Calculated properties

[MACE-MPA-0 (machine-learned potential)] Ba2RuPdZn [Imm2]: volume = 26 Å³ per atom
[rev-vdW-DF2] Mn2Fe5Ni3 [P2/m] (remark: doubtful): density of states within about 0.2 eV of the Fermi level = 1.021 states/eV per atom, spin polarisation near the Fermi level = -6.25 %, largest spin moment on one atom = 2.415 μB
[r²SCAN] Ca3Cu3Ga6Sn2Si [C2]: shortest distance from Ga to its first shell of neighbours = 2.459 Å, longest distance from Ga to its first shell of neighbours = 2.697 Å
[MACE-MPA-0 (machine-learned potential)] Cd6SSeTe4 [P-3m1]: elastic constant C44 = 19.50 GPa, Poisson's ratio (Hill average) = 0.331, longitudinal speed of sound in a polycrystal = 3.195 km/s, transverse speed of sound in a polycrystal = 1.607 km/s, elastic Debye temperature = 179.5 K
[r2SCAN+D3(BJ)] LuHI2 [P63/mmc]: hole mass (harmonic mean over directions) = 1.303 m_e
[r²SCAN] ScLiAlSn [Pmmm]: formation energy = -0.5 eV per atom
[RS-DDH] C6H4Br2S [P21/c], 1 GPa: computed band gap = 4.3 eV
[vdW-DF2] TiCoGa2 [Cmcm]: density of states within about 0.2 eV of the Fermi level = 0.645 states/eV per atom